According to DFT-PBE, Y3Ag3PbSi2 (space group P-6, hexagonal) has a mixing energy relative to YAgPb and YAgSi in the P-62m structure of 29.97 meV atom⁻¹.